First-principles data

ThTl2Te3 (space group C2/m), temperature: 300, doping: 20; r²SCAN with spin-orbit coupling; inertial (conductivity) effective mass at 300 K with 10²⁰ electrons/cm³ 1.38 m₀; (S²σ)_max for electron doping (CRTA, τ = 10 fs, T = 300 K) 13.1 μW/(cm K²); maximum n-type power factor along the best axis at 300 K (τ = 10 fs) 17.3 μW/(cm K²); hole m*_cond at p = 10²⁰ cm⁻³ and 300 K 0.51 m₀; power factor S²σ at optimal hole doping at 300 K for a relaxation time of 10 fs 2.4 μW/(cm K²); maximum p-type power factor along the best axis at 300 K (τ = 10 fs) 18.9 μW/(cm K²)